WReMoNbS₈ in Pmm2, -1% equibiaxial strain in (010) / r²SCAN+D3(BJ) / density of states within about 0.4 eV of the Fermi energy 0.347 states/eV per atom / strain energy Es 3.168 meV per atom / ⟨σ∥⟩ (tension positive) -2.614 GPa
TaAl5 in P6322 / WC (remark: doubtful) / density of states within about 0.4 eV of the Fermi energy 0.468 states/eV per atom
titanium molybdenum carbide Ti₄Mo₄C₅ in Cm, +1% equibiaxial strain in (010) / DFT-PBE / density of states within about 0.4 eV of the Fermi energy 0.532 states/eV per atom / strain energy Es 3.218 meV per atom / ⟨σ∥⟩ (tension positive) 4.266 GPa
TiNb₂MoCo₈ intermetallic in P-4m2, biaxially strained by +2% in the (100) plane, cell otherwise fixed / DFT-r2SCAN (remark: doubtful) / density of states within about 0.4 eV of the Fermi energy 1.102 states/eV per atom / spin polarization near EF -22.12 % / largest single-site spin moment (m_max) 1.861 Bohr magnetons
Au₂AgSn₃ intermetallic in R-3c / DFT-PBEsol / density of states within about 0.4 eV of the Fermi energy 0.363 states/eV per atom
TiVO4 in Pc, +3% biaxial strain in the (010) plane, other dimensions held / PW91 / density of states within about 0.4 eV of the Fermi energy 0.311 states/eV per atom / largest single-site spin moment (m_max) 0.965 Bohr magnetons
ordered Zr₀.₅Ti₀.₅Mo₂N₃ in P-3m1 / r²SCAN+rVV10 / density of states within about 0.4 eV of the Fermi energy 0.347 states/eV per atom
AgPd₆AuSn₄ intermetallic in C2/m, +1% equibiaxial strain in (001) / DFT-PBEsol / density of states within about 0.4 eV of the Fermi energy 0.348 states/eV per atom / strain energy Es 1.213 meV per atom / ⟨σ∥⟩ (tension positive) 0.986 GPa
LiPdGa₂ intermetallic in P4/mmm, P4/mmm ordering, 67% unlike pairs / DFT-PBEsol / density of states within about 0.4 eV of the Fermi energy 0.330 states/eV per atom / E − E(Fm-3m ordering) 89.18 meV per atom
Ni3GeSi2 in P21/m, +1% biaxial strain in the (001) plane / DFT-PBEsol / density of states within about 0.4 eV of the Fermi energy 0.308 states/eV per atom / strain energy Es 1.814 meV per atom / ⟨σ∥⟩ (tension positive) 2.408 GPa
cobalt ruthenium silicide CoRu₃Si₈ in Cmmm / DFT-r2SCAN / density of states within about 0.4 eV of the Fermi energy 0.411 states/eV per atom
cobalt iridium silicide Co₃Ir₂Si₁₀ in R-3m / DFT-PBEsol / density of states within about 0.4 eV of the Fermi energy 0.339 states/eV per atom
ordered Y₅Ge₁.₅Si₁.₅ in P-62m, ε_[0001] = -0.75%, uniaxial / DFT-PBE (remark: doubtful: the average over energy may be far from the value at the Fermi level itself, and can even change the other way) / density of states within about 0.4 eV of the Fermi energy 0.650 states/eV per atom
vanadium tin sulfide VSnS₄ in Imma / DFT-r2SCAN / density of states within about 0.4 eV of the Fermi energy 0.427 states/eV per atom / spin polarization near EF 70.18 % / largest single-site spin moment (m_max) 1.139 Bohr magnetons
Ti3ReS8 in P-6m2 / WC (remark: doubtful) / density of states within about 0.4 eV of the Fermi energy 0.421 states/eV per atom
vanadium cobalt silicide VCoSi in Pnma, +1% equibiaxial strain in (001) / DFT (LDA) / density of states within about 0.4 eV of the Fermi energy 0.821 states/eV per atom
tungsten molybdenum rhenium sulfide WMo₂ReS₈ in P-6m2, +2.4% equibiaxial strain in (0001) / PBE+D3(BJ) / density of states within about 0.4 eV of the Fermi energy 0.272 states/eV per atom / strain energy Es 12.24 meV per atom / ⟨σ∥⟩ (tension positive) 4.542 GPa
InB6P2Sb5 in R3m / DFT (LDA) / density of states within about 0.4 eV of the Fermi energy 0.160 states/eV per atom
GaAgSeTe in P3m1, lattice parameters set to InGaSeTe values / PBE+D3(BJ) / density of states within about 0.4 eV of the Fermi energy 0.617 states/eV per atom
HfTa2Mo3C6 in Pm, +1.8% shear strain between [001] and [010] / DFT-PBE / density of states within about 0.4 eV of the Fermi energy 0.400 states/eV per atom
MnZn₄ intermetallic in Im-3m, ε_[001] = +2%, uniaxial / DFT-PBEsol (remark: not the ground state; doubtful) / density of states within about 0.4 eV of the Fermi energy 0.755 states/eV per atom / spin polarization near EF -14.60 %
InCuO in Cmme / DFT-r2SCAN (remark: doubtful: it relaxed to a cell whose proportions differ from the given one's by over 8%) / density of states within about 0.4 eV of the Fermi energy 0.126 states/eV per atom
gallium carbide Ga₄C in R-3m / DFT-PBEsol / density of states within about 0.4 eV of the Fermi energy 0.253 states/eV per atom
lithium silicide Li₉Si₄ in P6₃/mmc, lattice parameters set to Li₉Ge₄ values / DFT-r2SCAN / density of states within about 0.4 eV of the Fermi energy 0.206 states/eV per atom